Calculated properties

We ran HSE on K4 Li2 Na2 Se3 Te1 (space group Fmm2) (remark: doubtful: it includes the strain energy of another functional's geometry) and found that its ΔH_mix relative to K₂NaLiTe₂ (P4̄m2) and K₂NaLiSe₂ (P4̄m2) is 9.036 meV per atom.